Calculations on ordered Hf0.75Zr0.25C in Pm-3m, No. 221 with LDA yield a N(E) within ~0.4 eV of EF of 0.149 states/eV per atom.